First-principles data

Calculations on an ordered monolayer of the sulfonic acid C18H38O3S (R-SO3H → RSO3* + ½ H2, R = octadecyl) on pristine (111) facet of Al (surface density 4.15 molecules per nm², 2 in each cell) with rev-vdW-DF2 (remark: this kind of calculation missed its lab check; such changes were mostly too negative; a thicker slab binds a little more weakly) yield a ΔΦ of -1.07 eV.